orthorhombic titanium disilicide (TiSi2) (Fddd, #70), C54 crystal, b axis shortest and c longest, stretched parallel to [011], all but the axial stress relaxed | r2SCAN | elastic strain energy per atom under a tensile strain of 1%: 1.5 meV per atom | elastic strain energy per atom under a tensile strain of 2.5%: 9.0 meV per atom | elastic strain energy per atom under a tensile strain of 5%: 33.4 meV per atom | elastic strain energy per atom under a tensile strain of 7.5%: 69.9 meV per atom | elastic strain energy per atom under a tensile strain of 10%: 116.0 meV per atom
cubic cobalt disilicide (CoSi2) (Fm-3m, #225), cubic fluorite phase, isotropic in-plane tensile strain in (100), stress-free along the normal | r2SCAN (remark: past the first instability in r2SCAN) | strain energy Es at biaxial strain ε = 14%: 334.4 meV per atom | strain energy Es at biaxial strain ε = 16%: 425.7 meV per atom | strain energy Es at biaxial strain ε = 18%: 523.4 meV per atom | strain energy Es at biaxial strain ε = 20%: 626.3 meV per atom | strain energy Es at biaxial strain ε = 22%: 733.0 meV per atom | strain energy Es at biaxial strain ε = 24%: 842.6 meV per atom
orthorhombic nickel monosilicide (NiSi) (Pnma, #62), structure type MnP, lattice parameters b < a < c, [011] tensile test under uniaxial stress conditions | r2SCAN | elastic strain energy per atom under a tensile strain of 1%: 0.9 meV per atom | elastic strain energy per atom under a tensile strain of 2.5%: 5.3 meV per atom | elastic strain energy per atom under a tensile strain of 5%: 19.0 meV per atom | elastic strain energy per atom under a tensile strain of 6.2%: 27.5 meV per atom | elastic strain energy per atom under a tensile strain of 7.5%: 36.3 meV per atom
cubic silicon (Si) (Fd-3m, #227), under uniaxial strain perpendicular to (100), in-plane lattice parameters fixed | r2SCAN | elastic strain energy per atom under a tensile strain of 18%: 298.5 meV per atom | elastic strain energy per atom under a tensile strain of 21%: 394.3 meV per atom | elastic strain energy per atom under a tensile strain of 24%: 498.2 meV per atom | elastic strain energy per atom under a tensile strain of 27%: 607.4 meV per atom | elastic strain energy per atom under a tensile strain of 30%: 719.6 meV per atom | elastic strain energy per atom under a tensile strain of 33%: 832.8 meV per atom
GaAs (F-43m), ordered alloy with C on 1 of 8 Ga sites, neutral Ga7CAs8 cell of symmetry F-43m, in tension along [111], other stresses relaxed | r2SCAN (remark: run without spin, though a magnetic state lies lower at the highest stress) | elastic strain energy per atom under a tensile strain of 1%: 0.8 meV per atom | elastic strain energy per atom under a tensile strain of 2.5%: 5.0 meV per atom | elastic strain energy per atom under a tensile strain of 5%: 18.7 meV per atom | elastic strain energy per atom under a tensile strain of 6.2%: 27.8 meV per atom | elastic strain energy per atom under a tensile strain of 7.5%: 38.1 meV per atom | elastic strain energy per atom under a tensile strain of 10%: 61.3 meV per atom
hexagonal zinc oxide (ZnO) (P6_3mc, #186), wurtzite phase, under pure shear stress on the (11-22) plane in the [-1-123] direction | r2SCAN | elastic strain energy per atom at a shear strain of 1.4%: 0.4 meV per atom | elastic strain energy per atom at a shear strain of 3.5%: 2.1 meV per atom | elastic strain energy per atom at a shear strain of 7%: 8.5 meV per atom | elastic strain energy per atom at a shear strain of 10.5%: 18.9 meV per atom | elastic strain energy per atom at a shear strain of 14%: 32.8 meV per atom | elastic strain energy per atom at a shear strain of 17.5%: 50.0 meV per atom
cubic scandium trialuminide (Al3Sc) (Pm-3m, #221), L12, pulled along [100], free to relax laterally and in shear | r2SCAN (remark: past the first instability in r2SCAN) | elastic strain energy per atom under a tensile strain of 15%: 161.4 meV per atom | elastic strain energy per atom under a tensile strain of 17.5%: 203.1 meV per atom | elastic strain energy per atom under a tensile strain of 20%: 246.6 meV per atom | elastic strain energy per atom under a tensile strain of 22.5%: 292.3 meV per atom | elastic strain energy per atom under a tensile strain of 25%: 339.4 meV per atom | elastic strain energy per atom under a tensile strain of 27.5%: 387.4 meV per atom
GeTe (R3m), polar rhombohedral structure, in tension along [0001], other stresses relaxed | r2SCAN | elastic strain energy per atom under a tensile strain of 8.8%: 11.2 meV per atom | elastic strain energy per atom under a tensile strain of 10%: 13.7 meV per atom | elastic strain energy per atom under a tensile strain of 11%: 15.7 meV per atom | elastic strain energy per atom under a tensile strain of 12.5%: 18.8 meV per atom | elastic strain energy per atom under a tensile strain of 15%: 23.8 meV per atom
indium phosphide (InP) (F-43m, #216), ordered alloy with Ga on 1 of 8 In sites, charge-neutral In7GaP8 cell with F-43m symmetry, sheared on the (111) plane in the [11-2] direction, remaining stresses relaxed to zero | r2SCAN | elastic strain energy per atom at a shear strain of 21%: 77.9 meV per atom | elastic strain energy per atom at a shear strain of 24.5%: 101.6 meV per atom | elastic strain energy per atom at a shear strain of 28%: 126.9 meV per atom | elastic strain energy per atom at a shear strain of 31.5%: 153.7 meV per atom | elastic strain energy per atom at a shear strain of 35%: 181.3 meV per atom | elastic strain energy per atom at a shear strain of 38.5%: 209.3 meV per atom
hexagonal gallium nitride (GaN) (P6_3mc, #186), B4 structure, compression ∥ [10-10], uniaxial stress state | r2SCAN | stored elastic energy at 0.8% strain in compression: 0.7 meV per atom | stored elastic energy at 2% strain in compression: 4.4 meV per atom | stored elastic energy at 4% strain in compression: 17.5 meV per atom | stored elastic energy at 6% strain in compression: 39.4 meV per atom | stored elastic energy at 8% strain in compression: 69.8 meV per atom | stored elastic energy at 10% strain in compression: 108.4 meV per atom
cubic molybdenum (Mo) (Im-3m, #229), shear plane (112), shear direction [11-1], remaining stresses zero | r2SCAN | elastic strain energy per atom at a shear strain of 1.4%: 1.3 meV per atom | elastic strain energy per atom at a shear strain of 3.5%: 8.1 meV per atom | elastic strain energy per atom at a shear strain of 7%: 32.0 meV per atom | elastic strain energy per atom at a shear strain of 10.5%: 69.4 meV per atom | elastic strain energy per atom at a shear strain of 14%: 116.9 meV per atom | elastic strain energy per atom at a shear strain of 17.5%: 171.1 meV per atom
cubic indium arsenide (InAs) (F-43m, #216), under uniaxial tension along [110], all other stress components relaxed | r2SCAN | elastic strain energy per atom under a tensile strain of 15%: 115.5 meV per atom | elastic strain energy per atom under a tensile strain of 17.5%: 148.8 meV per atom | elastic strain energy per atom under a tensile strain of 20%: 183.5 meV per atom | elastic strain energy per atom under a tensile strain of 22.5%: 218.9 meV per atom | elastic strain energy per atom under a tensile strain of 25%: 253.3 meV per atom | elastic strain energy per atom under a tensile strain of 27.5%: 285.1 meV per atom